Simulation summary

β-Si₃N₄(0001) with 6.0 × 10¹⁴ cm⁻² OH and 6.0 × 10¹⁴ cm⁻² NH, reaction O-H* + Ru(C6H6)(chd) → O-Ru(chd)(C6H6·H)* (Ru(C6H6)(chd) = (benzene)(1,3-cyclohexadiene)ruthenium), 1.50 nm² supercell; r2SCAN+rVV10 (remark: the slab has a lower form); dTS(H–C) of the bond formed in the reaction: 1.14 Å; dTS(Ru–O) of the bond formed in the reaction: 3.47 Å; O–H separation at the saddle point for the bond that breaks: 1.86 Å; lower bound for the imaginary normal-mode frequency of the first-order saddle point: 110 cm⁻¹
clean (0001) facet of Ru, reaction C6H18NSi2* + H2 → SiMe3(NHSiMe3) + H* at a full inhibitor layer of hexamethyldisilazane (bound by SiMe3(NHSiMe3) → Si2C6H18N* + ½ H2; 1.9 per nm²), 1.57 nm² supercell; r2SCAN+rVV10; dTS(H–C) of the bond formed in the reaction: 1.36 Å; H-H distance at the transition state, for a bond that the reaction breaks: 2.48 Å; C-Ru interatomic distance at the TS geometry (min. of 3 bonds broken in the reaction): 2.25 Å; longest of the 3 scissile C–Ru bond lengths in the TS geometry: 2.60 Å; lower bound for the imaginary normal-mode frequency of the first-order saddle point: 765 cm⁻¹; zero-point correction to the TS energy referenced to the separated reactants: 0.06 eV
AlN(0001), with NH2 on three in four of the top Al atoms and NH3 on the rest, carrying the product of RuCpEt(CO)2 → Ru(C5H5)Et(CO)* + CO, reaction Ru(C5H5)Et(CO)* + H2 → RuH(C5H5)(CO)* + C2H6, 1.00 nm² supercell; r2SCAN+rVV10 (remark: the polar slab has an unscreened field; the precursor's own reaction is doubtful); dTS(H–C) of the bond formed in the reaction: 1.51 Å; dTS(Ru–H) of the bond formed in the reaction: 1.59 Å; H-H distance at the transition state, for a bond that the reaction breaks: 1.70 Å; Ru–C separation at the saddle point for the bond that breaks: 2.25 Å; lower bound for the imaginary normal-mode frequency of the first-order saddle point: 662 cm⁻¹; zero-point correction to the TS energy referenced to the separated reactants: 0.13 eV
bare Pt(111), reaction C6H17N2Si* + H2O → SiMe2(NMe2)2 + OH* at a full inhibitor layer of bis(dimethylamino)dimethylsilane (bound by SiMe2(NMe2)2 → SiC6H17N2* + ½ H2; 1.2 per nm²), 1.67 nm² cell; r2SCAN+rVV10; dTS(H–C) of the bond formed in the reaction: 1.31 Å; O–H separation at the saddle point for the bond that breaks: 1.48 Å; C–Pt separation at the saddle point for the bond that breaks: 2.31 Å; N-Pt interatomic distance at the TS geometry (shorter of two bonds broken in the reaction): 2.21 Å; longer of the two scissile N–Pt bond lengths in the TS geometry: 2.22 Å; lower bound for the imaginary normal-mode frequency of the first-order saddle point: 1120 cm⁻¹
hydroxylated α-cristobalite SiO₂(101) (4.9 single silanols/nm²), reaction O-H* + RuCp2 → O-Ru(C5H5)* + CpH (RuCp2 = bis(cyclopentadienyl)ruthenium), 1.63 nm² supercell; r2SCAN+rVV10; dTS(H–C) of the bond formed in the reaction: 1.13 Å; dTS(Ru–O) of the bond formed in the reaction: 2.98 Å; O–H separation at the saddle point for the bond that breaks: 1.90 Å; Ru-C interatomic distance at the TS geometry (min. of 5 bonds broken in the reaction): 2.18 Å; longest of the 5 scissile Ru–C bond lengths in the TS geometry: 2.43 Å; lower bound for the imaginary normal-mode frequency of the first-order saddle point: 182 cm⁻¹
Si(100)-(2×1) with one Si–OH and one Si–H per dimer and all Si–OH sites along the same edge of the row, reaction O-H* + HfCp(NMe2)3 → O-Hf(NMe2)3* + CpH (HfCp(NMe2)3 = (cyclopentadienyl)tris(dimethylamido)hafnium), 1.18 nm² supercell; r2SCAN+rVV10; dTS(H–C) of the bond formed in the reaction: 1.36 Å; dTS(Hf–O) of the bond formed in the reaction: 2.22 Å; O–H separation at the saddle point for the bond that breaks: 1.29 Å; lower bound for the imaginary normal-mode frequency of the first-order saddle point: 1041 cm⁻¹
hydroxylated (1̄11) surface of monoclinic HfO₂ with terminal and bridging OH coverages of 2.3 and 2.3 nm⁻², respectively, reaction O-H* + RuCp2 → O-Ru(C5H5)* + CpH (RuCp2 = bis(cyclopentadienyl)ruthenium), 1.31 nm² supercell; r2SCAN+rVV10 (remark: the reference surface relaxed to a lower form); dTS(H–C) of the bond formed in the reaction: 1.13 Å; dTS(Ru–O) of the bond formed in the reaction: 2.94 Å; O–H separation at the saddle point for the bond that breaks: 1.85 Å; lower bound for the imaginary normal-mode frequency of the first-order saddle point: 89 cm⁻¹
TiN (100), bare, reaction C2H5* + H2 → C2H6 + H* at a full inhibitor layer of iodoethane (bound by EtI → C2H5* + I*; 1.7 per nm²), 1.78 nm² supercell; r2SCAN+rVV10; dTS(H–C) of the bond formed in the reaction: 1.51 Å; H-H distance at the transition state, for a bond that the reaction breaks: 0.95 Å; C–Ti separation at the saddle point for the bond that breaks: 2.32 Å; lower bound for the imaginary normal-mode frequency of the first-order saddle point: 984 cm⁻¹; zero-point correction to the TS energy referenced to the separated reactants: 0.11 eV
clean (111) facet of Cu, reaction C6H9* + H2 → BuCCH + H* at a full inhibitor layer of 1-hexyne (bound by BuCCH → C6H9* + ½ H2; 6.1 per nm²), 1.48 nm² supercell; r2SCAN+rVV10; dTS(H–C) of the bond formed in the reaction: 1.37 Å; H-H distance at the transition state, for a bond that the reaction breaks: 1.11 Å; C-Cu interatomic distance at the TS geometry (min. of 3 bonds broken in the reaction): 2.02 Å; longest of the 3 scissile C–Cu bond lengths in the TS geometry: 2.73 Å; lower bound for the imaginary normal-mode frequency of the first-order saddle point: 1233 cm⁻¹; zero-point correction to the TS energy referenced to the separated reactants: 0.01 eV
amorphous InGaZnO₄ film surface with an areal OH density of 6.9/nm², reaction O-H* + Hf(MeCp)2Me(OMe) → O-Hf(MeCp)2(OMe)* + CH4 (Hf(MeCp)2Me(OMe) = methoxo(methyl)bis(methylcyclopentadienyl)hafnium), 1.16 nm² supercell; r2SCAN+rVV10 (remark: one patch of a glass that a learned potential made; the slab has a lower form); dTS(H–C) of the bond formed in the reaction: 1.50 Å; dTS(Hf–O) of the bond formed in the reaction: 2.19 Å; O–H separation at the saddle point for the bond that breaks: 1.13 Å; Hf–C separation at the saddle point for the bond that breaks: 2.51 Å; lower bound for the imaginary normal-mode frequency of the first-order saddle point: 675 cm⁻¹